According to HSE06-D3(BJ)//r2SCAN+rVV10, the reaction O-GaEt2* + N2O → O-GaEt(OEt)* + N2 (oxidant's insertion; following O-H* + GaEt3 → O-GaEt2* + C2H6; the grafted Ga is bonded to one O and one OH of the surface) on hydroxylated α-cristobalite SiO2(101) (single silanols, 4.9 OH/nm²) (slab area 1.63 nm² per cell) (remark: not checked against measurements) has a binding energy of the reactant to the surface (negative if bound) of -0.25 eV, an E_rxn (non-interacting reactants to non-interacting products) of -3.24 eV, an E(adsorbed products before desorption) − E(separated reactants) of -3.38 eV and a gaseous product desorption energy of 0.14 eV.